- bare Ru(0001) versus methylated amorphous SiO2 (a model of SiOCH), with 2.8 Si-CH3 and 1.4 OH per nm², initial uptake of (ethylcyclopentadienyl)(pyrrolyl)ruthenium after the inhibitor acetic acid (100 Pa; a layer with a one-molecule gap in each cell wherever it stays, which leaves SiOCH with none), precursor at 10 Pa: transition-state theory on rev-vdW-DF2//r2SCAN+rVV10 (no better than guessing on published processes) (remark: this method missed its lab check on sticking probabilities; first steps on ideal surfaces, not a film's selectivity; one patch of a glass that a learned potential made; the slab may have a lower form; this approach missed its lab check on selectivity; uptake on Ru(0001) is rough) log10 of the uptake rate on Ru(0001) over that on SiOCH (150 °C) -7.8, log10 of the uptake rate on Ru(0001) over that on SiOCH (250 °C) -7.2, log10 of the uptake rate on Ru(0001) over that on SiOCH (350 °C) -6.7